At the rev-vdW-DF2 level, AlH(Me-amd) adsorbed on Al-terminated Ni2Al3(10-11) (Me-amd: N,N'-dimethylacetamidinate) shows a C–C bond length in the adsorbate of 1.52 Å and a r(Al–H) within the adsorbate of 1.60 Å.

According to rev-vdW-DF2, adsorbed CH<sub>3</sub>CH(CH<sub>3</sub>)OH on Mo(110) with preadsorbed N(CH<sub>3</sub>)<sub>2</sub> at 4.5 per nm² (lateral cell area: 1.12 nm²) has a C–C bond length in the adsorbate of 1.52 Å and a r(C–O) within the adsorbate of 1.44 Å.